compound & symmetry & case & method & surface energy σ [J m-2] \\
\hline
Sr2AuIn5 & Cmcm & (132) surface & r2SCAN & 0.55 \\
PtNa2S2 & No. 36 & (021) slab & r2SCAN+rVV10 & 0.56 \\
PdMn7N2 & No. 123 & (100) slab & r2SCAN & 1.41 \\
ilmenite-type ZnSiO3 & R-3 & (0001) surface & r2SCAN & 0.69 \\